We ran DFT (LDA) on MgCd₃SeTe₃ (Pm) and found that its hole effective mass (harmonic mean over directions) is 0.160 mₑ.

When Cs₂HfCl₂I₄ (C2/m) is calculated with DFT (LDA), the hole effective mass (harmonic mean over directions) is 1.014 mₑ.

When ordered CdAs₀.₇₅P₁.₂₅ (P2) is calculated with DFT-r2SCAN (remark: doubtful), the hole effective mass (harmonic mean over directions) is 0.671 mₑ.

We ran r2SCAN+D3(BJ)+SOC on Al2B2AsP3 (Pm) and found that its hole effective mass (harmonic mean over directions) is 0.421 mₑ and its mixing energy relative to AlBP₂ and AlBAs₂ in the Pmn21 structure is -15.66 meV per atom.